Simulation summary

With GGA-PBEsol, we obtain for CoOPdSe (space group R3m, No. 160) (+0.75% uniaxial strain along [0001]) an electronic DOS in a window of about ±0.2 eV centered on the Fermi energy of 0.757 states/eV per atom, a Fermi velocity averaged over the Fermi surface of 1.944 10⁵ m/s, a strain-induced change in total energy of 0.828 meV atom⁻¹ and a uniaxial stress σ (positive in tension) of 2.140 GPa.